a C dangling bond (backed by three Si, a C adatom over a second-layer C) with added H near the interface of nitrided SiO2 on the polar faces of 4H-SiC, 0.4 Å into the amorphous SiO2 from interface 1, the Si face, (0001), of 4H-SiC against nitrided SiO2
functional: HISS
remark: one site in one model; a lower structure may be missing; the defect moves or rebonds away from this site; a nearby site is lower; a lower state of another sort isn't counted; the same calculation in HSE06 missed its lab check
thermodynamic transition level ε(+2/+1) relative to the 4H-SiC valence band maximum: 0.26 eV

O-deficient site (V_O) with 2 F added, close to the monoclinic HfO₂(001)/a-SiO₂ interface, z = 0.7 Å into m-HfO₂, with z = 0 at interface 1
functional: DFT-r2SCAN
remark: one site in one model; not checked against measurements
total detachment energy of 2 F to free atoms at unchanged charge state +1: 9.31 eV
total detachment energy of 2 F to free atoms at unchanged charge state 0: 12.59 eV
binding energy (positive if bound) relative to 2 free F atoms (Fermi level at mid-gap of monoclinic HfO2): 10.24 eV
binding energy (positive if bound) relative to 2 free F atoms (Fermi level at the CBM of monoclinic HfO2): 12.59 eV

low-density amorphous InGaZnO₄ (5.53 g/cm³), In atom (bonded to 5 O; to 6 O without the defect; 2.61 Å from the defect) at an O vacancy (charge 0; the missing O was bonded to 2 In and 2 Ga; nearest metals Ga at 1.8 Å, In at 1.9 Å, Ga at 2.4 Å, In at 2.6 Å and Ga at 3.4 Å)
functional: DFT-r2SCAN
remark: such values missed their lab check, which had only other elements; a learned potential made the glass; the sign means little, as η is near 1
¹¹⁵In nuclear quadrupole coupling constant (C_Q): 187 MHz
EFG asymmetry parameter η: 0.99

the aqueous cleavage of the Ta-O bond of TaO(OH)2-OTaO(OH)2 (a cluster model of Ta2O5) by water, no further explicit waters, etchant at 1 mol/L, hydrolysis
functional: PBE0-D3(BJ)/SMD//B3LYP-D4
remark: this method missed its lab check; the metal has fewer neighbors than in many solids, so may react far more easily than its film; the metal may hold too few waters; ωB97M-V's barriers on metals are below measured ones; forms with a further bridge, which can be much lower, were left out
effective activation Gibbs energy at 25 °C (maximum rise above the lowest preceding minimum, reactants included): 44.3 kJ mol⁻¹
log10 of the reaction rate per bond in 1/s from the Eyring equation for pure water at 25 °C: 5.0

reaction CH3CH(CH3)CH3* → CH3CH(CH2)CH3* + H* on θ-CuAl2(101)
functional: non-spin-polarized r²SCAN+rVV10//rev-vdW-DF2
remark: the same calculation in rev-vdW-DF2 missed its lab check; these minima needn't be the lowest
Ea (forward, from the last local minimum before the TS): 1.392 eV
transition-state energy relative to the local minimum just after it on the reaction path: 1.124 eV

amorphous gallium-zinc oxide (2:1 Ga:Zn), H atom (of a hydroxyl; nearest O at 0.969 and 2.46 Å; its O has Ga at 1.87 Å (which has 4 O), Ga at 1.96 Å (3 O)) at an O vacancy holding two H (charge +2; as one H on metal and a hydroxyl; the missing O was bonded to 2 Ga and 1 Zn; nearest metals Ga at 1.8 Å, Ga at 1.9 Å, Zn at 3.2 Å, Ga at 3.4 Å and Ga at 3.5 Å)
functional: HSE06 on r²SCAN geometries
remark: such values missed their lab check, which had only other elements; a learned potential made the glass
²H quadrupole coupling C_Q (eQV_zz/h): 0.289 MHz
EFG asymmetry parameter η: 0.07

HCOOH(ads) → COOH(ads) + H(ads) on Ru(0001) with 2.9 nm⁻² of preadsorbed trimethylenemethane, 1.02 nm² cell, tmm: trimethylenemethane
functional: optB88-vdW//rev-vdW-DF2
remark: not checked against measurements
reaction energy for separately adsorbed reactants and products: -0.41 eV

reaction NiCl₂* + Al* → AlCl* + NiCl* on the Ni(111) surface
functional: optB88-vdW//rev-vdW-DF2
remark: this method puts whole depositions too far uphill
reaction energy for separately adsorbed reactants and products: -0.45 eV

a free-standing (011) film of 8 cation layers cut from polar orthorhombic (Pca21) ZrO2, polar axis c, bare
functional: r²SCAN on r²SCAN+rVV10 geometries
remark: not checked against measurements; it may have no barrier to the lower form; only metastable
vacuum-level shift on going from the negatively to the positively polarised face: -1.73 eV

amorphous indium-gallium oxide (1:1 In:Ga), O atom (of a hydroxyl; neighbours Ga at 2.15 Å (which has 5 O), In at 2.16 Å (5 O), In at 2.35 Å (6 O); H at 0.979 Å; 0.98 Å from the defect) at interstitial H (charge +1; as a hydroxyl; nearest metals Ga at 2.5 Å, In at 2.6 Å, In at 2.9 Å, Ga at 3.1 Å and Ga at 3.2 Å)
functional: r²SCAN with half a core hole
remark: such values missed their lab check; a learned potential made the glass
O K-edge NEXAFS onset shift referenced to the same atom without the defect: 2.22 eV
O K-edge absorption centroid shift relative to the same atom without the defect: 1.09 eV

otherwise H-covered Si(110), band of the Si-H stretch of SiH bonded to three Si (2 modes per cell) beside the reacting site before the step Ge2H6(g) → GeH3* + GeH3* (at two bonded surface atoms (bare Si and bare Ge)), 1.3 nm² cell
functional: DFT-PBEsol
remark: not checked against measurements
IR intensity per cell with the field normal to the surface: 16 km/mol

the reaction W(C6H6)2* → W(cyclo[CCHCHCHCHCH])(C6H6)* + H* on W(110)
functional: harmonic transition-state theory on rev-vdW-DF2
remark: this method missed its lab check on barriers
lg(k_fwd/s⁻¹) at 200 °C: 7.3
lg(k_fwd/s⁻¹) at 300 °C: 8.2
lg(k_fwd/s⁻¹) at 400 °C: 8.9
log10 of the probability of reaction per surface impingement from the gas at 300 °C: 0.0

In-doped α-Ga₂O₃ (R-3c) with 3.12% of the Ga sites substituted (1.3×10²¹ cm⁻³), neutral dopants arranged periodically, cell fixed to the undoped r2SCAN cell
functional: DFT-r2SCAN
remark: not checked against measurements
mean linear strain ε_lin if the fixed-cell constraint were released: 0.313 %
relative change in lattice parameter c on relaxing the cell: 0.249 %
in-plane lattice strain (⊥ c) on relaxing the cell: 0.345 %
fractional lattice constant change divided by dopant number density: 2.42 Å3
computed strain-only band gap change ΔEg on doping: -0.106 eV

m-WO₃(001), initially bare, θ(HF) = 2.8 nm⁻², simulation cell with a 1.08 nm² cross-section parallel to the surface
functional: r²SCAN+rVV10
remark: from a provisional projection
ICOHP(F-W), mean for added F bonded to 1 W: -5.63 eV
⟨ICOBI⟩(F–W), added F, CN_W = 1: 0.63

C on O's site with added H near the interface of amorphous HfO2 on amorphous InGaZn4O7, 3.7 Å into the amorphous InGaZn4O7 from interface 1
functional: DFT-r2SCAN
remark: one site in one model; includes a wider rearrangement of the stack; an unsure charge correction; the passivant doesn't stay bonded at the defect; not checked against measurements
hydrogen binding energy with respect to interstitial H 5.8 Å into amorphous InGaZn₄O₇ (positive = bound), Fermi level at the valence-band maximum of amorphous InGaZn₄O₇: 0.24 eV
H binding energy relative to interstitial H 5.8 Å into a-InGaZn₄O₇, positive if bound, EF at the CBM of a-InGaZn₄O₇: 0.24 eV

amorphous indium-zinc oxide (1:1 In:Zn), O atom (neighbours Zn at 1.97 Å (which has 4 O), In at 2.07 Å (6 O), Zn at 2.08 Å (4 O), In at 2.31 Å (6 O)), defect-free quenched configuration #5, spectral broadening 1 eV, measured ZnO peak used as the energy calibration standard
functional: r²SCAN with half a core hole
remark: not checked against measurements; a learned potential made the glass
σ_peak (O K-edge absorption, 1st of 2 peaks): 0.97 Mb
O K-edge XAS peak cross-section (peak 2 of 2): 1.07 Mb